{"formula": "Rb2Sr2UO6", "sg": "C2/m", "xc": "r2SCAN + spin-orbit coupling", "energy separation of the spin-split valence bands [meV]": 0.00, "k-linear spin-splitting coefficient of the valence band [eV Å]": 0.00, "SOC-induced conduction-band spin splitting [meV]": 0.00, "coefficient α of the linear-in-k spin splitting in the conduction band [eV Å]": 0.00}
{"formula": "monoclinic Rb2C6O4Br2·2H2O", "sg": "P21/c, monoclinic", "xc": "r2SCAN+rVV10", "bulk/shear modulus ratio": 2.03, "longitudinal elastic wave velocity (v_l) [km/s]": 3.49, "sound velocity v_T (shear mode) [km/s]": 1.90, "mean sound velocity v_m [km/s]": 2.12, "θ_Debye [K]": 264, "κ_ph,min [W m⁻¹ K⁻¹]": 0.71}